Computed values

Fr₂Na₆Te₃Se in Fmm2 | SCAN | CBM effective mass 0.25 m_e
Cs5CuSb2 in R-3m | DFT-HSE06 | CBM effective mass 0.21 m_e
barium lead tin sulfide (Ba₃Pb₂SnS₆) in C2 | WC | CBM effective mass 0.37 m_e
magnesium germanium nitride in P3m1 | GLLB-SC | CBM effective mass 0.19 m_e
KSeBiS in Cm | DFT-PBEsol | CBM effective mass 0.23 m_e
Ba₄Cd₂BiAsSb₂ in Pm | DFT-HSE06 | CBM effective mass 0.39 m_e
NaAuCdSiS₂Se₂ in P1 | DFT-r2SCAN | CBM effective mass 0.30 m_e
LiMn₂IO₆ in R3 | r2SCAN+rVV10 (remark: doubtful) | CBM effective mass 2.84 m_e
MgPb₂SnSeS₃ in Pm | BLYP | CBM effective mass 0.31 m_e
Al₃VO₄Cl₄ in Fmm2 | r2SCAN+D3(BJ)-ATM (remark: doubtful) | CBM effective mass 6.48 m_e
lithium zinc aluminum selenide (LiZn₂AlSe₄) in I-42m | vdW-DF2 | CBM effective mass 0.14 m_e
Na2TlPSe4 in I-42m | DFT-PBEsol | CBM effective mass 0.90 m_e
Rb₂SICl₃Br₂ in Fmm2 | DFT-r2SCAN | CBM effective mass 0.46 m_e
Sr2Sc2O5 in C2/m | DFT-r2SCAN | CBM effective mass 0.91 m_e
magnesium cadmium zinc oxide (MgCd₂ZnO₄) in Imma | DFT (LDA) (remark: doubtful: the gap is so narrow that the bands may be inverted) | CBM effective mass 0.16 m_e
K₂GeBr₄ in C2/m | TPSS | CBM effective mass 0.63 m_e